PBEsol gives V5Ge in Cmmm a calculated density of 6.95 g/cm³, an energy above the convex hull of competing phases of 60 meV/atom and a N(EF) of 0.85 per eV per atom.

r²SCAN predicts that Pt7Y3Si4 in C2/m has a calculated density of 12.17 g/cm³, an energy above the convex hull of competing phases of 14 meV/atom, an atomisation energy per atom of 6.23 eV/atom and a N(EF) of 0.33 per eV per atom.

r2SCAN+rVV10 gives ZrTl2I6 in R-3 a calculated density of 5.78 g/cm³, an energy above the convex hull of competing phases of 17 meV/atom and an atomisation energy per atom of 3.09 eV/atom.

r2SCAN+rVV10 gives In2Nb5 in I4/mmm a calculated density of 8.73 g/cm³, an energy above the convex hull of competing phases of 21 meV/atom, an atomisation energy per atom of 5.67 eV/atom and a N(EF) of 0.57 per eV per atom.